Simulation summary

When C16H19OP (P2_1) is calculated with r²SCAN+rVV10, the average net Bader charge per C atom is -0.15 e, the average net Bader charge per H atom is 0.04 e, the average net Bader charge per P atom is 3.07 e and the average net Bader charge per O atom is -1.52 e.

We ran r²SCAN on In3Ir2Mg3Ni (P-62m) and found that its average net Bader charge per Mg atom is 1.60 e, its average net Bader charge per Ni atom is -0.82 e, its average net Bader charge per Ir atom is -2.02 e and its average net Bader charge per In atom is 0.02 e.

We ran r²SCAN+U on MnNbVO6 (Pca21) and found that its average net Bader charge per Mn atom is 1.66 e, its average net Bader charge per Nb atom is 2.84 e, its average net Bader charge per V atom is 2.34 e and its average net Bader charge per O atom is -1.14 e.

We ran r²SCAN on P2Ru3SiZr3 (P-62m) and found that its average net Bader charge per Zr atom is 1.66 e, its average net Bader charge per Ru atom is -0.73 e, its average net Bader charge per Si atom is -0.01 e and its average net Bader charge per P atom is -1.38 e.

When HfNbSn (I4/mmm) is calculated with r²SCAN, the average net Bader charge per Hf atom is 1.27 e, the average net Bader charge per Nb atom is 0.29 e and the average net Bader charge per Sn atom is -1.56 e.

When CuF3Fr (I4/mcm) is calculated with r²SCAN, the average net Bader charge per Fr atom is 0.94 e, the average net Bader charge per Cu atom is 1.35 e and the average net Bader charge per F atom is -0.76 e.

We ran r²SCAN on Ca2CoGa4Ge2 (I4/mmm) and found that its average net Bader charge per Ca atom is 1.33 e, its average net Bader charge per Co atom is -0.62 e, its average net Bader charge per Ga atom is 0.15 e and its average net Bader charge per Ge atom is -1.32 e.

We ran r²SCAN on As4Hf2Ni2Pd2Zr (Pm) and found that its average net Bader charge per Hf atom is 1.73 e, its average net Bader charge per Zr atom is 1.64 e, its average net Bader charge per Ni atom is -0.22 e, its average net Bader charge per Pd atom is -0.49 e and its average net Bader charge per As atom is -0.92 e.

We ran r²SCAN on SrCuZn6 (P4/mmm) and found that its average net Bader charge per Sr atom is 1.35 e, its average net Bader charge per Cu atom is -0.39 e and its average net Bader charge per Zn atom is -0.16 e.

When In2AlAs3 (I-4m2) is calculated with r²SCAN+rVV10, the average net Bader charge per In atom is 0.84 e, the average net Bader charge per Al atom is 2.05 e and the average net Bader charge per As atom is -1.24 e.

We ran r²SCAN on Y3Al2Ge4 (C2/m) and found that its average net Bader charge per Y atom is 1.64 e, its average net Bader charge per Al atom is 1.49 e and its average net Bader charge per Ge atom is -1.98 e.

When YZrGa6 (P4/mmm) is calculated with r²SCAN, the average net Bader charge per Y atom is 1.47 e, the average net Bader charge per Zr atom is 1.29 e and the average net Bader charge per Ga atom is -0.46 e.